Calculated properties

PET-MAD-S 1.6 (machine-learned potential) predicts that RaAu2I6 (I4/mmm, tetragonal) has a bulk modulus K of 27 GPa.
PET-OMat-S (machine-learned potential) predicts that CuHg2GaTe3S (Cm) has a bulk modulus K of 43 GPa.
When Ca (Fm-3m) is measured, the bulk modulus is 17 GPa (fcc). LDA predicts that α-Ca has a bulk modulus K of 19 GPa.
PBEsol predicts that CaZnSi (I41md, tetragonal) has a bulk modulus K of 63 GPa.
SevenNet-l3i5 (machine-learned potential) gives BaZnGa (P-6m2) a bulk modulus K of 32 GPa.
PBEsol predicts that Ba2Y2Ag2SeS5 (Cm) has a bulk modulus K of 61 GPa.
HSE06 predicts that Cd3PbSe4 (Pm-3m, cubic) has a bulk modulus K of 61 GPa.
PBEsol predicts that CsCdClBr2 (P21/m, monoclinic) has a bulk modulus K of 18 GPa.
rVV10 gives RbTaOI4 (C2, monoclinic) a bulk modulus K of 19 GPa.
optB88-vdW gives Ni3PtN (Pm-3m, cubic) a bulk modulus K of 228 GPa.
PBEsol predicts that YHfGa6 (P4/mmm, tetragonal) has a bulk modulus K of 90 GPa.
r2SCAN gives Al2Se3 (Imm2, orthorhombic) a bulk modulus K of 33 GPa.